First-principles data

Within transition-state theory on rev-vdW-DF2//r2SCAN+rVV10 (no better than guessing on published processes), the initial uptake of HfCl4 after the inhibitor trimethoxy(propyl)silane (100 Pa; a layer with a one-molecule gap in each cell wherever it stays) on clean tungsten (110) versus OH-terminated amorphous SiO₂ (4.1 OH/nm²) (at 10 Pa precursor) (remark: this method missed its lab check on sticking probabilities; first steps on ideal surfaces, not a film's selectivity; one patch of a glass that a learned potential made; the slab has a lower form; this approach missed its lab check on selectivity) is found to have a log10 uptake rate on W(110) minus log10 uptake rate on SiO₂ at 150 °C of 0.1.